Compound, System, Method, Remark, Result
amorphous HfO2 with 6.7 OH per nm², "reaction O-H* + RuO4 → O-RuO3(OH)*, 1.19 nm² cell", r2SCAN+rVV10, this method missed its lab check on barriers; one patch of a glass that a learned potential made, saddle-point energy relative to the isolated reactants 0.42 eV
Si40C44H60 model of a-SiC:H at 42 at% H, "reaction Si-H + NH3 → Si-NH2 + H2 of one molecule with one Si-H bond, at one 1.48 Å bond picked as typical, with the attacked Si bonded to 1 H, 1 C and 2 Si, and the leaving H to 1 Si, in the product", r2SCAN+rVV10, the glass is a bond-switching model, Bader charge on the attacked Si atom 1.23 e; Bader charge on the N atom of the molecule -1.60 e
amorphous InGaZnO4 (cooled at 270 K/ps), "Zn atom (neighbours O at 1.87, 1.98, 2.04 and 2.31 Å; nearest metal Zn at 2.77 Å; 2.53 Å from the defect) at interstitial H (charge +1; as a hydroxyl; nearest metals Ga at 2.3 Å, Zn at 2.5 Å, Zn at 2.6 Å, Ga at 2.6 Å and Zn at 2.8 Å)", r²SCAN, "not checked against measurements; a learned potential made the glass; includes a lasting rearrangement of the glass; without the cell's charged background, about 0.2 eV higher per unit of positive charge; with the core hole its sign may differ", "initial-state Zn 1s core-level binding energy shift relative to the Zn average in the defect-free film 0.53 eV; Zn 1s BE shift (initial state only, same atom, defective minus pristine) 0.43 eV"
HfF4 (100), "reaction Hf(C2H5)* + F* + Zn(C2H5)2(g) → Hf(C2H5)2* + ZnF(C2H5)(g) at a top Hf atom (originally bonded to 6 F), surface area of 1.52 nm² per cell", r2SCAN+rVV10, not checked against measurements, ΔE_uptake of the ligand 1.59 eV
a-SiO2 with 4.1 OH/nm², "etch step (*O)2SiF2 + H2O(g) → (*O)SiF2(OH) + *OH (H2O breaking the Si-O back bond; once the site has reacted with 1 HF), site with one Si atom initially bonded to two F (1.57, 1.58 Å) and two O (1.59, 1.61 Å), 1.45 nm² surface cell", transition-state theory on ωB97M-V//r2SCAN+rVV10 with a CCSD(T) cluster correction, "r2SCAN+rVV10 missed its lab check on barriers; one patch of a glass that a learned potential made; one site of one small amorphous model; the surface is metastable, as it has a lower form", "log10 of the rate per empty site in s⁻¹ for gas-phase reactant at 1 Torr crossing the barrier at 25 °C -10.5; log10 of the rate per empty site in s⁻¹ for gas-phase reactant at 1 Torr crossing the barrier at 250 °C -5.2; log10 of the rate per empty site in s⁻¹ for gas-phase reactant at 1 Torr crossing the barrier at 600 °C -2.3; log10 of the surface reaction rate constant in s⁻¹ at 25 °C, from the adsorbed state -10.1; log10 of the surface reaction rate constant in s⁻¹ at 250 °C, from the adsorbed state -0.6; log10 of the surface reaction rate constant in s⁻¹ at 600 °C, from the adsorbed state 4.4"
vacancy of S in free-standing monolayer WS2 (2H) under 2% biaxial compression, -, r2SCAN+rVV10, such values missed their lab check, (0/-) CTL above the VBM 1.86 eV; (0/-) CTL below the CBM 0.24 eV; defect level ε(0/-1) with respect to the vacuum level -4.00 eV
adlayer of EtCp on Al-terminated RuAl(100), in-plane cell area 1.07 nm², rev-vdW-DF2, not checked against measurements, mean energy of formation per adsorbate from CH4(g) and H2(g) at 0.9 per nm² 5.77 eV; mean energy of formation per adsorbate from CH4(g) and H2(g) at 1.9 per nm² 5.72 eV; mean energy of formation per adsorbate from CH4(g) and H2(g) at 2.8 per nm² 5.75 eV; mean energy of formation per adsorbate from CH4(g) and H2(g) at 3.7 per nm² 6.13 eV
amorphous In-Ga-Zn-O (In:Ga:Zn = 1:1:4), "O atom (bonded to 1 Ga and 2 Zn; 2.91 Å from the defect) at an O vacancy holding one H (charge -1; as H on metal; the missing O was bonded to 4 Zn; nearest metals Zn at 1.1 Å, Zn at 1.6 Å, Zn at 2.2 Å, Zn at 3.2 Å and Zn at 3.3 Å)", r²SCAN, "not checked against measurements; a learned potential made the glass; metals trap two of the electrons, and in HSE06 such forms are almost never as stable as charge +1; includes a lasting rearrangement of the glass; without the cell's charged background, about 0.2 eV higher per unit of positive charge; with the core hole its sign may differ", "initial-state O 1s core-level binding energy shift relative to the O average in the defect-free film -0.06 eV; O 1s BE shift (initial state only, same atom, defective minus pristine) 0.09 eV"
clean (101) face of TiO2 in the anatase structure, "C atom (in C2H6N; bonded to 3 H and N; one of 2 alike) of the adsorbed product of the step SiMe3(NMe2) → SiMe3* + NMe2*, adsorbate coverage of 0.86 per nm²", r2SCAN ΔSCF on r2SCAN+rVV10 geometries, "its lab check passed, but had no case like this; the product may have lower forms", "C 1s core ionization energy (relative to the vacuum level of the surface with no adsorbate, calibrated using one experimental peak) 290.53 eV"
two-atom system of uncharged Ne and Mg in free space, "sign convention: + for a positive Mg end, state: lowest found", scalar-relativistic r2SCAN, -, dipole moment μ at an interatomic distance of 0.35 Å -2.08 D; dipole moment μ at an interatomic distance of 0.4 Å -2.37 D; dipole moment μ at an interatomic distance of 0.45 Å -2.53 D; dipole moment μ at an interatomic distance of 0.5 Å -2.60 D; dipole moment μ at an interatomic distance of 0.6 Å -2.65 D; dipole moment μ at an interatomic distance of 0.7 Å 0.62 D
clean (110) facet of W, "reaction Hf(NMe2)4 → Hf(NMe2)3* + NMe2* (Hf(NMe2)4 = tetrakis(dimethylamido)hafnium) at a full inhibitor layer of hexamethyldisilazane (bound by SiMe3(NHSiMe3) → Si2C6H18N* + ½ H2; 2.0 per nm²), lateral cell area 1.48 nm², under 10 Pa of gas", transition-state theory on rev-vdW-DF2//r2SCAN+rVV10, "not checked against measurements; from a constrained structure, not a true saddle; the final products' energy is unknown; the inhibitors move aside, over an unknown barrier; with estimated vibrations", "log10(net TOF / s⁻¹) at 150 °C, without competing reactions -43.9; log10(net TOF / s⁻¹) at 250 °C, without competing reactions -36.9; log10(net TOF / s⁻¹) at 350 °C, without competing reactions -32.1"
near-interfacial H_i defect in an a-Al2O3/a-InGaZn4O7 stack, "3.9 Å from interface 2 in a-InGaZn4O7, bonded to 1 O for q = +1 and to 1 In + 1 Zn for q = -1, E_F at the VBM of a-InGaZn4O7, relative to H2 molecules", r²SCAN, one site in one model; its depth differs with its charge; not checked against measurements, "formation energy, charge state -1 2.60 eV"
one Ru atom on free-standing monolayer 1H-WSe2 with two neighbouring Se vacancies in the upper face, -, rev-vdW-DF2 on r2SCAN+rVV10 geometries, the same calculation in r2SCAN+rVV10 missed its lab check, "binding energy at the most stable site, relative to the free atom (positive = bound) 5.47 eV; relative energy of the permeation transition state (reference: isolated atom) -1.56 eV; lowest-energy-site energy with respect to an adatom on the pristine monolayer -2.96 eV; energy difference between the penetration transition state and an adatom on the pristine sheet, positive if the transition state is higher 0.94 eV"
gas-phase reaction Al(dmap)I2 → Al(CH3N(CH2)CH2CH(CH3)O)I + HI, dmap: 1-dimethylamino-2-propoxide, transition-state theory on r2SCAN-D4//PBE0-D3(BJ) with Lindemann falloff, "the same calculation in ωB97M-V missed its lab check on main-group rates; the saddle lies below the separated products; a bond opens before this saddle, over an unknown barrier", "log k upper limit (base 10, k in s⁻¹) at 300 °C and 100 Pa N2 -10.5"
β-Si3N4, "C replacing Si, ground-state configuration in each charge state", r²SCAN, the supercell may bias an open shell's anisotropy; not checked against measurements, "linear strain dependence of the formation energy under in-plane biaxial tension on (001), defect charge +1, Fermi level pinned at the valence band edge -65 meV/%; strain derivative of the defect formation energy for uniaxial stress along [100] (tensile strain positive), charge state +1, E_F at the VBM, minimum over defect orientations -72 meV/%; max ∂E_form/∂ε for [100] uniaxial stress, tension positive, maximum taken over orientations, charge state q = +1, ε_F = VBM 72 meV/%"
amorphous In-Ga mixed oxide with a molar In-to-Ga ratio of 3:1, "O atom (bonded to 1 In and 2 Ga; 2.73 Å from the defect) at an O vacancy holding one H (charge -1; as H on metal; the missing O was bonded to 2 In and 2 Ga; nearest metals Ga at 2.0 Å, In at 2.2 Å, In at 2.4 Å, Ga at 2.5 Å and Ga at 3.3 Å)", HSE06 on r2SCAN geometries, "such values missed their lab check; a learned potential made the glass; it may ionize in a larger cell; metals trap two of the electrons, and in HSE06 such forms are almost never as stable as charge +1; includes a lasting rearrangement of the glass", ¹⁷O quadrupolar coupling constant C_Q 4.23 MHz